Simulation summary

Crystal & Symmetry & Theory & Remark & Magnetization M [Bohr magnetons per atom] \\
\hline
TlRuO3 & R-3 & r²SCAN & - & 0.00 \\
triclinic Zr3Sb2O10 & P-1 & r²SCAN & - & 0.00 \\
rhombohedral PdPb2Se & R-3m & r2SCAN+rVV10 & - & 0.00 \\
cubic ScNbTcIn & F-43m & r²SCAN & - & 0.00 \\
TiTa3Mn8 & P3m1 & r²SCAN & the magnetic order is undecided & 0.42 \\
monoclinic Ti2O3(NO3)2 & C2/m & r2SCAN+U+rVV10 & - & 0.00 \\
monoclinic Bi2GaSnTe6 & P21/m & r2SCAN+rVV10 & - & 0.00 \\
orthorhombic Ca2RhSi & Pmc21 & r²SCAN & the magnetic order is undecided & 0.01 \\
monoclinic ZrMnP2S & P21/m & r2SCAN+rVV10 & - & 0.00 \\
LaSc3Si3 & P-1 & r²SCAN & the magnetic order is undecided & 0.03 \\
Sr3ZnCoO6 & R-3c & r2SCAN+U & the magnetic order is undecided & 0.00 \\
A15 Nb3Ga & - & r²SCAN & - & 0.00 \\
PdGeSb2S6 & C2/m & r2SCAN+rVV10 & - & 0.00 \\
tetragonal Co4Sn & I4/m & r²SCAN & - & 1.34 \\
hexagonal Cu3SF & P-62c & r2SCAN+rVV10 & - & 0.00 \\
orthorhombic InTiWN2 & Cmcm & r²SCAN & - & 0.00 \\